Calculated properties

Crystal, Space group, System, Method, Result
SnZnCa, F-43m, -, vdW-DF-cx, density of states within about 0.2 eV of the Fermi energy 0.140 states/eV per atom
Ir3Mg2Sb, P-3m1, -, HSE06 hybrid DFT, density of states within about 0.2 eV of the Fermi energy 0.252 states/eV per atom
V5Si, Cmmm, "(010) slab, t_film = 6.1 Å", DFT (PBEsol), density of states within about 0.2 eV of the Fermi energy 1.629 states/eV per atom
Al2Sc2La, P4/mbm, "(100) slab, t_film = 8.5 Å", HSE06 hybrid DFT, density of states within about 0.2 eV of the Fermi energy 0.765 states/eV per atom
Cu3Ag2Co2, C2/m, "(001) slab, t_film = 11.8 Å", optPBE-vdW, density of states within about 0.2 eV of the Fermi energy 0.853 states/eV per atom; spin polarization around the Fermi energy -66.05 %; maximum spin magnetic moment on a single atom 1.617 μ_B
Sc6C2Bi3, I4/mmm, "(101) slab, t_film = 8.7 Å", r2SCAN+SOC, density of states within about 0.2 eV of the Fermi energy 0.605 states/eV per atom
Zn2Au2Pd5, C2/m, "(010) slab, t_film = 4.0 Å", HISS, density of states within about 0.2 eV of the Fermi energy 0.258 states/eV per atom
Zn3Zr2Hf, P4/mmm, "(101) slab, t_film = 12.4 Å", DFT (PBEsol), density of states within about 0.2 eV of the Fermi energy 0.847 states/eV per atom
CoZrSi, P4/nmm, "(100) slab, t_film = 13.0 Å", DFT-LDA, density of states within about 0.2 eV of the Fermi energy 0.743 states/eV per atom
MoRu4Co, P-6m2, -, DFT (PBEsol), density of states within about 0.2 eV of the Fermi energy 0.989 states/eV per atom; spin polarization around the Fermi energy -3.91 %; Hill-averaged shear modulus GH 158.6 GPa; polycrystalline Young's modulus (Hill) 405.9 GPa; c11 513.4 GPa; c12 222.8 GPa
VTaB4, P6/mmm, "(11-20) slab, t_film = 4.6 Å", r2SCAN meta-GGA, density of states within about 0.2 eV of the Fermi energy 0.406 states/eV per atom
SnInCu, P4_2/mmc, "(101) slab, t_film = 3.6 Å", DFT (PBEsol), density of states within about 0.2 eV of the Fermi energy 0.494 states/eV per atom